First-principles data

[PET-OMAD-S (machine-learned potential)] trigonal Al3CuPt (P3m1, trigonal): B0 = 120 GPa
[MACE-MPA-0 (machine-learned potential)] monoclinic Ca8Sr4Ba (C2/m, monoclinic): B0 = 14 GPa
[HSEsol] tetragonal K2CsBr3 (I4/mmm, tetragonal): B0 = 14 GPa
[MACE-MPA-0+D3(BJ) (machine-learned potential)] monoclinic MgCa3O12 (C2, monoclinic): B0 = 94 GPa
[SevenNet-l3i5 (machine-learned potential)] trigonal Ni2TiLaGe2 (P-3m1, trigonal): B0 = 115 GPa
[DFT-PBEsol] cubic ZrAg3KSe4 (P-43m, cubic): B0 = 35 GPa
[PET-OMat-S (machine-learned potential)] triclinic Nb3TaRu4C6 (P1, triclinic): B0 = 186 GPa
[DFT-PBEsol] Mg2Hg4SeS5 (P1): B0 = 57 GPa
[SevenNet-l3i5 (machine-learned potential)] cubic InZnRhZr (F-43m, cubic): B0 = 127 GPa
[MACE-MPA-0 (machine-learned potential)] rhombohedral Ga2Al3Zn3 (R-3m, rhombohedral): B0 = 64 GPa
[PET-OMat-S (machine-learned potential)] NbAu2 (Cmmm): B0 = 182 GPa
[DFT-PBEsol] cubic Sb5Se8 (F-43m, cubic): B0 = 31 GPa
[DFT-PBEsol] tetragonal Cs2GeCl4Br2 (I4/mmm, tetragonal): B0 = 12 GPa
[DFT-HSE06] hexagonal Ga2Al2BaO7 (P63/m, hexagonal): B0 = 160 GPa
[DFT-PBEsol] monoclinic In2Au3PdNi3 (Cm, monoclinic): B0 = 166 GPa
[rVV10] YInSe3 (P3m1): B0 = 36 GPa